First-principles data

C2N2O6S2 (C2/c) by rVV10 (remark: without LO-TO splitting) -> highest phonon wavenumber at q = 0 (without LO–TO splitting) 1622 cm⁻¹
La2PtNi3 (R-3m) by PBEsol -> D(E) averaged from about 0.2 eV below to about 0.2 eV above EF 0.572 states/eV per atom, arithmetic mean of the Voigt and Reuss shear moduli 44.55 GPa, E_Hill 119.9 GPa, single-crystal elastic constant C11 189.9 GPa, single-crystal elastic constant C12 98.14 GPa, single-crystal elastic constant C13 97.99 GPa
C4Br4S3 (P-1), +1.5% biaxial strain in the (010) plane, other dimensions held by DSH -> calculated lowest direct bandgap 4.212 eV
Pt3Au7 (Amm2) by MN15-L -> D(E) averaged from about 0.2 eV below to about 0.2 eV above EF 0.350 states/eV per atom
Ta2Mn3Al (P4/mmm) by PBEsol+DMFT -> long-time d-shell moment in the paramagnet (maximum over sites) 0.761 μB, highest instantaneous on-site magnetic moment of the d electrons 2.011 μB, quasiparticle mass renormalization 1.693
AlGaSSe2 (Cm), Cm-ordered, unlike-pair fraction 71% by PET-OMAD-S (machine-learned potential) -> mean atomic volume 23.5 A^3/atom
Pb2SSe (P4/mmm) by LDA -> E_form -0.55 eV atom⁻¹
BeAg2SnSe4 (I-42m), (001) in-plane biaxial strain of +2% by r²SCAN -> mean atomic volume 24.9 A^3/atom
Co4AgIr (P4/mmm) by PET-OMat-S (machine-learned potential) -> arithmetic mean of the Voigt and Reuss shear moduli 81.47 GPa, E_Hill 208.6 GPa, single-crystal elastic constant C11 307.8 GPa, single-crystal elastic constant C12 74.80 GPa, single-crystal elastic constant C13 119.3 GPa, single-crystal elastic constant C33 194.7 GPa
TaPd9Ga2 (I4/mmm), I4/mmm-ordered, unlike-pair fraction 67% by HSE06 -> calculated bandgap energy 0.00 eV
Ca2HfSc3Ir4 (C222) by PBEsol -> mean atomic volume 21.2 A^3/atom
HfZr2C2 (Immm) by r²SCAN -> elastic-constant Debye temperature TD 491.6 K
Ga5P4Sb (R3m), with the lattice vectors of Al5P4Sb by HSE06 -> calculated lowest direct bandgap 0.594 eV
Mn2CuGa (P4/mmm) by PET-OMat-S (machine-learned potential) -> lowest Γ-point phonon frequency excluding acoustic modes (imaginary reported as negative) 148.5 cm⁻¹
MgCdHg2S4 (Pmm2), with the lattice vectors of MgCdHg2Se4 by PBEsol -> elastic-constant Debye temperature TD 211.8 K
NbTiMoCo (P4mm) by TASK -> D(E) averaged from about 0.2 eV below to about 0.2 eV above EF 0.735 states/eV per atom, avg. Fermi velocity vF 2.576 10⁵ m/s
GaAl2Bi3 (P3m1) by HSE12 -> calculated bandgap energy 0.00 eV
Ir4Pt5 (I4/mmm) by r²SCAN -> D(E) averaged from about 0.2 eV below to about 0.2 eV above EF 1.412 states/eV per atom
CdSn3O4 (I4mm), at 6 GPa by HSE06+D3 -> calculated lowest direct bandgap 1.605 eV
Y4BSeS2 (Imma), Imma order with 62% unlike pairs by HISS -> D(E) averaged from about 0.4 eV below to about 0.4 eV above EF 0.264 states/eV per atom
V3Pd2Pt (P4/mmm), +2.4% axial strain in the [110] direction by TPSS -> calculated bandgap energy 0.00 eV
Sr4Sb2S (I4/mmm) by AM05 -> calculated bandgap energy 0.83 eV
Cu5Ga (Cmmm) by r²SCAN -> D(E) averaged from about 0.2 eV below to about 0.2 eV above EF 0.303 states/eV per atom
HfZrIr2Co2In2 (P-4m2), -2.4% biaxial (001) strain at constant perpendicular cell length by HSE03 -> D(E) averaged from about 0.2 eV below to about 0.2 eV above EF 0.258 states/eV per atom, degree of spin polarisation around EF 85.30 %, maximum local spin moment 1.568 μB